Compound, Symmetry, Method, Tuned short-range Hartree–Fock exchange fraction [%], Spread of the Wannier function used for tuning [Å²]
CsPbIO6, P312, an optimally tuned hybrid (PBE-based), 24.3, 3.08
zinc-blende ZnSe, F-43m, an optimally tuned hybrid (PBE-based), 33.6, 2.99
Zn2Si2AsP3, C2, an optimally tuned hybrid (PBE-based), 23.5, 3.12
Cd3Hf2O7 (cadmium hafnium oxide), Cmc2_1, an optimally tuned hybrid (PBE-based), 23.7, 1.67
CsCuBr2, C2/c, an optimally tuned hybrid (PBE-based), 31.3, 1.91
Cs2Tl3Zn2F9 (cesium thallium zinc fluoride), I4/mmm, an optimally tuned hybrid (PBE-based), 58.8, 1.23
stolzite (PbWO4), -, an optimally tuned hybrid (PBE-based), 22.7, 1.14
BiCdO2I, Amm2, an optimally tuned hybrid (PBE-based), 37.2, 3.08